First-principles data

When 1/6[11$\bar{2}$](111) slip in Ge (Fd$\bar{3}$m) (glide-set plane neighbouring an intrinsic fault, as for twin growth) is calculated with PBEsol on r2SCAN geometries (remark: not checked against measurements), the γ$_{us}$ (normal relaxation only, referenced to perfect crystal) is 1509 mJ/m² and the total fault energy after complete slip with respect to the perfect lattice (normal relaxation only) is 63.7 mJ/m².

We ran DD-r2SCAN on N$_{i}$ in baddeleyite-type HfO$_{2}$ (total spin moment of 1 μB in the 0 charge state and 0 μB in the -1 charge state) (remark: the host also self-traps holes; such values missed their lab check) and found that its emission FWHM at 0 K for hole capture in charge state -1 is 0.55 eV.

When the initial uptake of HfCl4 after the inhibitor CF3COOH (100 Pa; a full layer wherever it stays) on clean (111) surface of copper in comparison with amorphous SiO$_{2}$ bearing 4.1 OH per square nanometer (partial pressure of the precursor: 10 Pa) is calculated with transition-state theory on r2SCAN+rVV10 (no better than guessing on published processes) (remark: this method missed its lab check on sticking probabilities; first steps on ideal surfaces, not a film's selectivity; one patch of a glass that a learned potential made; the slab has a lower form; this approach missed its lab check on selectivity; uptake on Cu(111) is rough), the log10 of the Cu(111)/SiO$_{2}$ uptake rate ratio at 150 °C is -18.6 and the log10 of the Cu(111)/SiO$_{2}$ uptake rate ratio at 250 °C is -15.7.

We ran r2SCAN on B at the Σ9 (114)[1-10] symmetric tilt grain boundary in fcc Rh (most stable site, one solute atom per 1.23 nm²) and found that its d$_{min}$(B-Rh) at the B solute is 2.03 Å, its Bader charge of solute B is 0.25 e and its V$_{Vor}$(B solute) is 8.9 Å³.